r2SCAN predicts that an O atom (neighbours Ga at 1.90 Å (which has 4 O), Zn at 1.96 Å (5 O), In at 2.07 Å (4 O); 2.66 Å from the defect) at an O vacancy (charge 0; the missing O was bonded to 4 In; nearest metals In at 2.0 Å, In at 2.1 Å, In at 2.5 Å, In at 2.5 Å and Ga at 3.5 Å) in reduced-density amorphous InGaZnO4 (ρ = 5.53 g cm⁻³) (remark: such values missed their lab check; a learned potential made the glass) has a C_Q (e²qQ/h) of ¹⁷O of 4.14 MHz and a quadrupolar asymmetry parameter η_Q of 0.52.